{"compound": "ferroelectric Pca2_1 Hf0.5Zr0.5O2(001) film sandwiched between Ti-terminated TiN(111) electrodes under short-circuit conditions", "system": "8 cation planes thick, ordered alloy, rock-salt TiN strained to fit the film, abrupt single-domain model, polarization counted from cubic fluorite, with 1 O removed for each outermost cation at its top interface, polarized away from the top interface, at the interface that the polarization points away from", "method": "r2SCAN+rVV10", "remark": "not checked against measurements; the film became distorted at an interface", "areal density of Zr(film)–Ti(electrode) contacts [per nm²]": 13.9, "smallest interatomic separation between film-side Zr and electrode-side Ti [Å]": 2.95, "average Zr–Ti contact length (Zr in the film, Ti in the electrode) [Å]": 3.37, "areal density of Hf(film)–Ti(electrode) contacts [per nm²]": 13.9, "smallest interatomic separation between film-side Hf and electrode-side Ti [Å]": 2.98, "average Hf–Ti contact length (Hf in the film, Ti in the electrode) [Å]": 3.39}
{"compound": "ferroelectric Pca2_1 Hf0.5Zr0.5O2(001) film sandwiched between C-terminated TiC(111) electrodes under short-circuit conditions", "system": "8 cation planes thick, ordered alloy, rock-salt TiC strained to fit the film, single domain, polarization counted from cubic fluorite, at the interface that the polarization points away from", "method": "r2SCAN+rVV10", "remark": "not checked against measurements; an electrode reconstructed; an interface reacted", "areal density of Zr(film)–Ti(electrode) contacts [per nm²]": 8.8, "smallest interatomic separation between film-side Zr and electrode-side Ti [Å]": 3.21, "average Zr–Ti contact length (Zr in the film, Ti in the electrode) [Å]": 3.55, "areal density of Hf(film)–Ti(electrode) contacts [per nm²]": 8.8, "smallest interatomic separation between film-side Hf and electrode-side Ti [Å]": 3.38, "average Hf–Ti contact length (Hf in the film, Ti in the electrode) [Å]": 3.68}